DFT results

Crystal; System; Method; Remark; C_Q(¹⁷O) [MHz]; Quadrupolar asymmetry parameter ηQ
InGaZnO4 in the amorphous state; "O atom (bonded to 2 Ga and 1 Zn; 2.41 Å from the defect) at interstitial H (charge -1; as H on metal; nearest metals Ga at 1.8 Å, In at 2.0 Å, Zn at 2.3 Å, Ga at 2.9 Å and In at 3.2 Å)"; r2SCAN meta-GGA; "such values missed their lab check; a learned potential made the glass; usually not the lowest form at this charge; includes a lasting rearrangement of the glass"; 5.95; 0.11